Crystal & System & Theory & Remark & Result \\
\hline
amorphous Si$_3$N$_4$ with 4.3×10¹⁴ cm⁻² NH$_2$ and 4.3×10¹⁴ cm⁻² NH & tetrakis(dimethylamido)hafnium adsorbed on a full inhibitor layer of butylamine (bound by BuNH2 → C4H11N*; 1.7 per nm²), 1.16 nm² cell, gas at 10 Pa & transition-state theory on ωB97M-V//r²SCAN+rVV10 & not checked against measurements; one patch of a glass that a learned potential made; the reference layer relaxed to a lower form; the slab has a lower form; with estimated vibrations & base-10 logarithm of the equilibrium fractional coverage of the intact adsorbate at 250 °C, without reactions -6.4 \\
a-SiO$_2$ slab with 4.1 surface OH per nm² & (cyclopentadienyl)tris(dimethylamido)hafnium adsorbed on a full inhibitor layer of butyl(dimethylamino)dimethylsilane (bound by SiMe2(nBu)(NMe2) + H* → SiC6H15* + C2H7N; 2.1 per nm²), 1.45 nm² cell, gas at 10 Pa & transition-state theory on ωB97M-V//r²SCAN+rVV10 & not checked against measurements; one patch of a glass that a learned potential made; the slab has a lower form; with estimated vibrations & base-10 logarithm of the equilibrium fractional coverage of the intact adsorbate at 250 °C, without reactions -7.3 \\
bare W(110) & tetrakis(ethylmethylamido)hafnium adsorbed on a full inhibitor layer of trimethoxy(propyl)silane (bound by Si(nPr)(OMe)3 → SiC5H13O2* + CH2O* + ½ H2; 2.0 per nm²), 1.48 nm² cell, gas at 10 Pa & transition-state theory on optB88-vdW//r²SCAN+rVV10 & not checked against measurements; with estimated vibrations & base-10 logarithm of the equilibrium fractional coverage of the intact adsorbate at 250 °C, without reactions -5.3 \\
bare ruthenium(0001) & MoO2Cl2 adsorbed on a full inhibitor layer of (dimethylamino)trimethylsilane (bound by SiMe3(NMe2) → SiC5H14N* + ½ H2; 1.9 per nm²), 1.57 nm² cell, gas at 10 Pa & transition-state theory on r²SCAN+rVV10 & not checked against measurements; it binds more strongly between the inhibitors; with estimated vibrations & base-10 logarithm of the equilibrium fractional coverage of the intact adsorbate at 400 °C, without reactions -4.3 \\